First-principles data

At the PBEsol level, SnPbGe₂Si₂₀ (space group P1) shows a volumetric mass density of 3.339 g/cm3, a mean nearest-neighbor separation of 2.377 Å, an a-axis length of 7.849 Å, a cell parameter along the b axis of 8.775 Å, a unit cell dimension c of 8.788 Å and a mean separation ⟨d⟩ between tin and its 4 closest neighbors of 2.531 Å.

According to PBE, a Zn-on-In substitution (next to 3 N and 1 P) in In₂PN (space group P3m1) (sublattice concentration 1/18) has an energy of substitution of 0.61 eV.